Q: What does DFT-PBEsol give for a Cu-for-Sn substitution in SnCaO3 [R-3] (1 in every 6 substituted)?
A: The M_tot per cell is 1 Bohr magnetons and the largest local spin magnetic moment μ_spin is 0.389 Bohr magnetons.

Q: What does optB88-vdW give for a Li-for-Si substitution (site 2 of 2) in kyanite (Al2SiO5) (1 in every 8 substituted)?
A: The M_tot per cell is 3 Bohr magnetons and the largest local spin magnetic moment μ_spin is 0.694 Bohr magnetons.

Task: estimate the PBEsol+SOC result for a Li-for-Te substitution in TeO3 [R-3c] (1 in every 8 substituted).
Answer: M_tot per cell 4.999 Bohr magnetons, largest local spin magnetic moment μ_spin 0.559 Bohr magnetons and maximum absolute m_orb over all atomic sites 0.005 Bohr magnetons

Q: What does DFT-r2SCAN give for a neutral Ta monovacancy in TaLaCa2N4 [Pmn21] (supercell of 32 atoms)?
A: The M_tot per cell is 5 Bohr magnetons and the largest local spin magnetic moment μ_spin is 0.813 Bohr magnetons.